First-principles data

ThZrN2 in R-3m, #166
functional: DFT (r2SCAN)
heat of formation: -1.79 eV per atom

SrLaIrH6Te in P2/m, #10
functional: DFT (r2SCAN)
heat of formation: -0.91 eV per atom

LiWO3 in P2_1/c, #14
functional: r²SCAN+rVV10
heat of formation: -2.31 eV per atom

PdAuPbP2 in Cmcm
functional: DFT (r2SCAN)
heat of formation: -0.25 eV per atom

Sc3Zr2Pt3 in P6_3/mcm, #193
functional: DFT (r2SCAN)
heat of formation: -1.01 eV per atom

Co3Ni2Pd in C2/m
functional: DFT (r2SCAN)
heat of formation: 0.04 eV per atom

CrNi14Si in Pmmm, #47
functional: DFT (r2SCAN)
heat of formation: -0.06 eV per atom

Ag16AuTa15O48 in R-3
functional: r²SCANh
heat of formation: -2.09 eV per atom

AgS2 in P21/c
functional: r²SCAN+rVV10
heat of formation: 0.04 eV per atom

KTi3Mo10S26 in P6_3/m, #176
functional: DFT (r2SCAN)
heat of formation: -1.07 eV per atom

MgBeF4 in I41/amd
functional: hybrid DFT (HSE06)
heat of formation: -3.50 eV per atom

Li2MgHf2N4 in R-3m
functional: DFT (r2SCAN)
heat of formation: -1.49 eV per atom

CsAgI2 in Cmcm, #63
functional: r²SCAN+rVV10
heat of formation: -1.03 eV per atom

rocksaline MgMoN2
functional: DFT (r2SCAN)
heat of formation: -1.08 eV per atom

CsSc4SnO2Te2 in P4/mmm, #123
functional: DFT (r2SCAN)
heat of formation: -1.98 eV per atom

HfMo2O8 (hafnium molybdate) in P4/nnc, #126
functional: DFT (r2SCAN)
heat of formation: -2.53 eV per atom